DFT results

DFT-r2SCAN gives ScCoCu (Imma) a field gradient Vzz (Sc) of 1.06 ×10²¹ V/m², a field gradient's asymmetry (Sc) of 0.83, a quadrupole coupling size (Sc) of 5.65 MHz, a highest NQR line (Sc) of 1.12 MHz, a field gradient Vzz (Co) of 1.94 ×10²¹ V/m² and a field gradient's asymmetry (Co) of 0.96.
DFT-r2SCAN predicts that MnSi₂ (P4/mmm) has a formation energy of -0.19 eV/atom.
r2SCAN+rVV10 gives Ca5As4 (Cmce) a formation energy of -1.37 eV/atom.
DFT-r2SCAN predicts that NiPd₁₄In (Amm2) has a magnetic moment of 0.29 μB/atom.
DFT-r2SCAN predicts that CaAuSi (P6̄m2) has an interband ε2 (0.5 eV) of 0.57, an interband ε2 (0.75 eV) of 0.73, an interband ε2 (1 eV) of 10, an interband ε2 (1.25 eV) of 25, an interband ε2 (1.5 eV) of 23 and an interband ε2 (2 eV) of 7.7.
DFT-r2SCAN gives Sr2AgGa4Ge3 (P-4m2) an electrons per atom (filled shells, Ge 4s) of 1.4, a band centre from the Fermi level (filled shells, Ge 4s) of -8.84 eV, an electrons per atom (filled shells, Ge 4p) of 3.0 and a band centre from the Fermi level (filled shells, Ge 4p) of -3.65 eV.
DFT-r2SCAN gives KHg₃F₇ (C2/m) a hole mass (at 5° from [101]) of 2.1 m_e, a hole mass (along b) of 5.0 m_e and a hole mass (at 8° from [10−1]) of 10 m_e.
DFT-HSE06 predicts that KPbCu2Br6 (P1) has a sizes of the largest moments within atomic spheres (Cu) of 0.43 μB.
DFT-r2SCAN predicts that Cu5In (C2/m) has a wavelength (dip in reflectance) of 490 nm and a reflectance (dip in reflectance) of 45 %.
DFT-r2SCAN predicts that Hf₅TaRu₆ (Immm) has a unscreened plasma energy of free electrons of 4.25 eV, a least unscreened plasma energy over polarisations of 4.12 eV, a lowest plasmon of 13.01 eV, a sunlight absorbed by an opaque piece of 47 %, a daylight through a 10 nm film of 21 % and a width of hyperbolic range of 0.00 eV.
DFT-r2SCAN gives CeZn₃As₃ (Ama2) a volume of 22.1 Å³/atom.
DFT-r2SCAN gives the 99Ru Mössbauer spectrum of V4FeRu (P4/mmm) an isomer shift against Ru metal (Ru) of 0.13 mm/s, a quadrupole coupling (Ru) of -0.19 mm/s, a field gradient Vzz (Ru) of -2.48 ×10²¹ V/m² and a field gradient's asymmetry (Ru) of 0.00.
DFT-r2SCAN predicts that Tl₂CuAsO₄ (P2₁/c) has an electrons per atom (filled shells, Tl 6s) of 1.8, a band centre from the valence band top (filled shells, Tl 6s) of -4.44 eV, an electrons per atom (filled shells, Tl 6p) of 0.7, a band centre from the valence band top (filled shells, Tl 6p) of -4.08 eV, an electrons per atom (filled shells, Cu 3d) of 9.6 and a band centre from the valence band top (filled shells, Cu 3d) of -1.31 eV.
r2SCAN+rVV10 predicts that SrYO (C2/m) has an electrons per atom (filled shells, Y 4d) of 1.4, a band centre from the Fermi level (filled shells, Y 4d) of -4.21 eV, an electrons per atom (filled shells, O 2p) of 4.9 and a band centre from the Fermi level (filled shells, O 2p) of -5.73 eV.
r2SCAN+U shifted to the HSE06 gap predicts that CuFeAlO₄ (C222₁) has an onset of direct absorption at 1 per μm of 3.32 eV, a theoretical onset above band gap of 0.03 eV, an onset of direct absorption at 10 per μm of 3.38 eV, a direct absorption at 589 nm of 0.00 per μm and an efficiency of an ideal solar cell 0.5 μm thick by direct absorption of 1.8 %.
DFT-r2SCAN gives ZrNb₄S₈ (P6₃/mmc) a theoretical band gap of 0.00 eV.
DFT-r2SCAN gives MoNi₆Ga (P4/mmm) a shear modulus of 97.5 GPa, a Young's modulus of 256 GPa, a Poisson ratio of 0.31, a density of 9.50 g/cm³, a hydrostatic bulk modulus of 226 GPa and a universal anisotropy index of 0.51.
r2SCAN+U+rVV10 predicts that Rb2NiHCl6 (C2/m) has an energy above hull of 78 meV/atom and a density of 3.13 g/cm³.
DFT-r2SCAN predicts that Ca2Ag3TaO6 (C2/m) has a bulk modulus of 103 GPa.
DFT-r2SCAN predicts that Au₅ZnGa (Cmcm) has a states at Fermi level with spin-orbit coupling of 0.27 per eV per atom.
DFT-r2SCAN predicts that Sr₂Mg₃F₁₀ (C2/m) has an energy above hull of 38 meV/atom, a cohesive energy of 5.13 eV/atom and a density of 3.99 g/cm³.
r2SCAN+U predicts that MnSi(BO₃)₂ (R3̄) has a bulk modulus of 180 GPa.
r2SCAN+U shifted to the HSE06 gap predicts that LiLa₂FeO₆ (R3̄) has a refractive index at 589 nm (across c) of 2.70 and a refractive index at 589 nm (along c) of 2.68.
r2SCAN+rVV10 gives Cs₃Np₃ZrSe₈ (R3̄m) a formation energy of -1.76 eV/atom.
r2SCAN+rVV10 predicts that Cs₂(O₂)Br (C2/m) has an electrons per atom (filled shells, Cs 5p) of 6.0, a band centre from the valence band top (filled shells, Cs 5p) of -8.08 eV, an electrons per atom (filled shells, Br 4p) of 5.8, a band centre from the valence band top (filled shells, Br 4p) of -2.03 eV, an electrons per atom (filled shells, O 2p) of 4.3 and a band centre from the valence band top (filled shells, O 2p) of -4.23 eV.
r2SCAN+rVV10 gives Pd5PtSe12 (C2/m) a states at the Fermi level of 0.29 per eV per atom.
r2SCAN+U predicts that BaV₆O₁₁ (Cmcm) has a bulk modulus of 188 GPa.
DFT-r2SCAN gives Li₄HP₅O₁₅ (P1̄) an electron effective mass of 0.58 m_e.
DFT-r2SCAN predicts that Co2Ge (Pnma) has a mean Bader basin volume (Co) of 10.8 Å³ and a mean Bader basin volume (Ge) of 12.5 Å³.
DFT-r2SCAN predicts that SrYAuSe₂S (Cmcm) has a mean Bader basin volume (Sr) of 19.2 Å³, a mean Bader basin volume (Y) of 14.8 Å³, a mean Bader basin volume (Au) of 23.1 Å³, a mean Bader basin volume (Se) of 31.9 Å³ and a mean Bader basin volume (S) of 25.4 Å³.
DFT-r2SCAN predicts that RbCuSb₂Se₄·H₂O (Pnma) has an electron density of states mass of 0.26 m_e, an effective density of conduction states at 300 K of 3.3e+18 per cm³, a distance to the next conduction band of 0.27 eV, a hole mass of 1.1 m_e, a hole density of states mass of 1.5 m_e and an effective density of valence states at 300 K of 4.5e+19 per cm³.
DFT-r2SCAN predicts that YPtGe (Pnma) has a permittivity at 633 nm (ε1) of 3.1 and a permittivity at 633 nm (ε2) of 14.